Within r²SCAN+rVV10, Cs2Pb3S4 (C2/c, #15) is found to have an electric field gradient V_zz at Cs of -5.73 ×10²¹ V/m², a η_Q(Cs) of 0.52, a Cs quadrupolar coupling constant C_Q (absolute value) of 0.475 MHz and a highest ν_NQR(Cs) of 0.099 MHz.
Within r²SCAN+rVV10, La3NiBi (Pnma, #62) is found to have an average volume per atom of 30.4 Å³/atom.
GdAu2 (I4/mmm) was studied in r²SCAN, where its real permittivity ε′ at 633 nm equals 1.2 and its imaginary part of the dielectric function at 633 nm equals 15.
HfAlGe (Cmcm) was studied in r²SCAN, where its closest Al–Al contact distance equals 2.71 angstrom and its minimum Hf–Ge interatomic distance equals 2.73 angstrom.
BiScIn2O6 (R3, #146) was studied in r²SCAN + spin-orbit coupling, where its valence-band spin splitting equals 4 meV, its spin splitting Δ_CB equals 130 meV and its spin-splitting strength α in the conduction band equals 0.63 eV Å.
SrLaS2F (P4/nmm, #129) was studied in r²SCAN, where its n(La 5d) per atom summed over filled states equals 1.7, its VBM-referenced center of mass of the occupied La 5d partial DOS equals -2.53 eV, its n(La 4f) per atom summed over filled states equals 0.2, its VBM-referenced center of mass of the occupied La 4f partial DOS equals -1.27 eV, its n(S 3p) per atom summed over filled states equals 4.8 and its VBM-referenced center of mass of the occupied S 3p partial DOS equals -1.44 eV.
Pd2ZnIn (P4/mmm, #123) was studied in r²SCAN, where its N_4d(E_F) of Pd in states/(eV·Pd atom) equals 0.27, its N_3d(E_F) of Zn in states/(eV·Zn atom) equals 0.008, its N_5s(E_F) of In in states/(eV·In atom) equals 0.086 and its N_5p(E_F) of In in states/(eV·In atom) equals 0.38.
Within r²SCAN, Y2NiCu3Ge4 (P-4m2, #115) is found to have an imaginary part of the interband dielectric function at 0.5 eV of 65, an imaginary part of the interband dielectric function at 0.75 eV of 38, an imaginary part of the interband dielectric function at 1 eV of 25, an imaginary part of the interband dielectric function at 1.25 eV of 19, an imaginary part of the interband dielectric function at 1.5 eV of 19 and an imaginary part of the interband dielectric function at 2 eV of 16.
Ba2Ga5Ge3 (Ibam, #72) was studied in r²SCAN, where its imaginary part of the interband dielectric function at 0.5 eV equals 53, its imaginary part of the interband dielectric function at 0.75 eV equals 41, its imaginary part of the interband dielectric function at 1 eV equals 24, its imaginary part of the interband dielectric function at 1.25 eV equals 18, its imaginary part of the interband dielectric function at 1.5 eV equals 18 and its imaginary part of the interband dielectric function at 2 eV equals 20.
Within r²SCAN+U+rVV10, CsTlCo2Br8 (P-1, #2) is found to have a m_e* at 14° from b of 13 m_e, an electron effective mass m_e* at 24° to [10−1] of 27 m_e and an electron effective mass m_e* at 8° to [1−11] of 43 m_e.
Within r²SCAN, Ag3Au3Zn10 (P-62m, #189) is found to have a ρλ product along the least favorable axis of 19.6 ×10⁻¹⁶ Ω m².
rhombohedral C3H9In was studied in r²SCAN+rVV10, where its theoretical density equals 1.85 g cm⁻³.
CaPdAuGa2 (I-4m2) was studied in r²SCAN, where its Pd quadrupolar coupling constant C_Q (absolute value) equals 54.0 MHz and its highest ν_NQR(Pd) equals 16.2 MHz.
CoV3S6 (P6_322, #182) was studied in r²SCAN, where its average volume per atom equals 15.7 Å³/atom.
Within r²SCAN+rVV10, Sc4Te4Se (C2/m) is found to have a ρλ product along the least favorable axis of 40.4 ×10⁻¹⁶ Ω m².
Within r²SCAN, RbAl(SeO4)2 (P-3m1, #164) is found to have a m_e* in the ab plane of 0.41 m_e and a m_e* along c of 1.1 m_e.